First-principles data

| Formula | Space group | Case | Functional | Remark | Result |
|---|---|---|---|---|---|
| Pd2GeO6 | - | F dopant on an O site (next to 2 Ge and 1 Pd) in a sheet, 1 in 30 | r2SCAN meta-GGA | - | substitutional energy -1.00 eV |
| BeZnSn2As4 | I-4 | (100) surface, 8.6 Å film | DFT-LDA | - | electron affinity χ 4.26 eV |
| tetragonal IrGa4Al | No. 140 | - | DFT (PBEsol) | - | enthalpy of formation -0.34 eV per atom |
| monoclinic Y4InS2 | No. 11 | neutral vacancy on the Y sublattice (4-fold site), 28-atom cell, from the pure elements | BEEF-vdW | doubtful: it includes the strain energy of another functional's geometry | formation energy E_f 2.14 eV |
| (010) orthorhombic ScTeSe surface | No. 63 | 14.5 Å film | r²SCAN+rVV10 | - | surface energy γ 0.69 J/m2 |
| Ca2Pd2Zn | C2/m | - | HSE06 hybrid DFT | - | calculated band gap Eg 0.00 eV |
| Zn4S3Te | R3m | Cl substituting for Te (site 2 of 2), 1 in 6 | DFT-LDA | doubtful: it includes the strain energy of another functional's geometry | substitutional energy -0.11 eV |
| tetragonal GdCoSi3 | No. 107 | Ni dopant on a Si site (5-fold site), 1 in 15 | SevenNet-0 (machine-learned potential) | - | substitutional energy 0.00 eV |
| Ga4Al2As5P | C222 | - | DFT (PBEsol) | - | ρ_calc 4.587 g cm⁻³; average nearest-neighbor distance ⟨dNN⟩ 2.419 Å; a-axis lattice constant 5.628 Å; unit-cell parameter b 16.88 Å; length of lattice vector c 5.628 Å; average distance from P to its 4 nearest neighbors 2.379 Å |
| MoCoNi2Si5 | I-4m2 | (100) surface, 3.8 Å film | HISS | - | mean density of states in a window of roughly ±0.2 eV centred on EF 0.443 states/eV per atom |
| rhombohedral Pt2Cu4Al9 | No. 146 | neutral vacancy on the Al sublattice (site 5 of 5), 30-atom cell | optB88-vdW | - | mean density of states in a window of roughly ±0.4 eV centred on EF 0.201 states/eV per atom |
| Y6S3Te2Se4 | P1 | - | evGW0@r²SCAN | - | calculated band gap Eg 2.92 eV |
| Au7Al5 | C2/m | Pd substituting for Au (next to 4 Al and 9 Au), 1 in 21 | r2SCAN meta-GGA | - | a-axis lattice constant 13.49 Å; unit-cell parameter b 3.281 Å; length of lattice vector c 10.39 Å; mean dopant–neighbour distance over the 13 closest atoms 2.911 Å; lattice volume change on a per-atom basis -0.885 % |
| Cu4Ge | P4/nbm | - | PET-OMAD-S (machine-learned potential) | doubtful: it relaxed to a cell whose proportions differ from the given one's by over 8% | compression modulus 127 GPa |
| (010) monoclinic FrCuAs surface | No. 12 | 4.1 Å film | DFT (PBEsol) | - | surface energy γ 0.62 J/m2 |
| Ni3Pt5Pd6Al2 | C2 | - | HSEsol | - | calculated band gap Eg 0.00 eV |
| tetragonal MgSnP | No. 129 | - | DFT-LDA | doubtful: it includes the strain energy of another functional's geometry | enthalpy of formation -0.30 eV per atom |
| ZrAuGe2 | C2/m | Cd substituting for Au, 1 in 8 | r2SCAN meta-GGA | - | a-axis lattice constant 5.516 Å; unit-cell parameter b 5.517 Å; length of lattice vector c 9.961 Å; mean dopant–neighbour distance over the 8 closest atoms 2.787 Å; lattice volume change on a per-atom basis 0.505 % |
| BaTi2AlO6 | Cm | - | r2SCAN meta-GGA | - | calculated largest gap near EF 2.162 eV; calculated E_gap (HOMO-LUMO) 0.279 eV |
| TiS | P63/mmc | Mg substituting for Ti, 1 in 18 | HSE06 hybrid DFT | doubtful: it includes the strain energy of another functional's geometry | substitutional energy 1.31 eV |
| tetragonal Cs2IrCl4Br2 | No. 139 | - | r²SCAN+SOC | doubtful | maximum local spin moment 0.244 μB; largest single-atom μ_orb (magnitude) 0.389 μB |
| (001) orthorhombic CaLa5Au6 surface | No. 71 | 15.7 Å film | r2SCAN meta-GGA | - | average nearest-neighbor distance ⟨dNN⟩ 3.098 Å; film thickness t from the outermost nuclear positions 13.48 Å; min. internuclear distance 3.064 Å |
| (100) tetragonal TaCo4Al3 surface | No. 139 | 4.1 Å film | HSE12 | doubtful | vacuum work function 4.73 eV |
| orthorhombic CaFe2Al3 | No. 63 | neutral vacancy on the Al sublattice (8-fold site), 24-atom cell, from the pure elements | HSE06 hybrid DFT | doubtful: it includes the strain energy of another functional's geometry | formation energy E_f 1.74 eV |